| formula | case | functional | remark | result |
|---|---|---|---|---|
| H-terminated Ge(001)-(2×1) | reaction Ge2H6(g) + H* → GeH3* + GeH4(g) (exchange with a surface group; the molecule's Ge atom gives one of its own H atoms to the leaving group, and takes the surface's) at a surface Ge atom, 2.56 nm² simulation cell | ωB97M-V//r2SCAN+rVV10 | not checked against measurements | activation barrier (from the adsorbed state) 1.84 eV; transition-state energy (relative to the separated reactants) 1.32 eV; reverse barrier (from the adsorbed products) 1.91 eV; overall barrier (largest rise from any state to a later one, desorption included) 1.84 eV |
| polar Pca2_1 HfO2(001) slab between the N faces of two NbN(111) electrodes shorted together | abrupt monodomain MFM stack, ferroelectric of 8 cation layers, rs-NbN strained to its lattice, P with respect to cubic fluorite | r2SCAN+rVV10 | not checked against measurements | lower principal strain of the electrode to fit the film (positive if tensile) -3.4 %; higher principal strain of the electrode to fit the film (positive if tensile) -3.2 % |
| In-Ga-Zn oxide (amorphous, 1:4:1 metal atomic ratio) | O atom (bonded to 2 Ga and 1 Zn; 3.22 Å from the defect) at interstitial H (charge +1; as a hydroxyl; nearest metals In at 2.4 Å, Ga at 2.5 Å, Ga at 2.6 Å, Ga at 2.8 Å and Ga at 3.0 Å) | LAK on r2SCAN geometries | such values missed their lab check; a learned potential made the glass | quadrupole coupling C_Q of ¹⁷O 4.60 MHz |
| wurtzite-structure (B4) CoO(0001) with 5.7 bridging OH per nm², standing in for the native oxide of cobalt | reaction OH* + H2 → H* + H2O, 1.40 nm² periodic slab model | rev-vdW-DF2//r2SCAN+rVV10 | not checked against measurements; this method nearly closes the oxide's gap | reaction energy (from the separated reactants to the adsorbed products) 0.00 eV; reaction energy (from the separated reactants to the separated products) 0.94 eV; reaction energy (from the separated reactants to the separated products, with the surface annealed) 0.51 eV; desorption energy of the gaseous product 0.94 eV |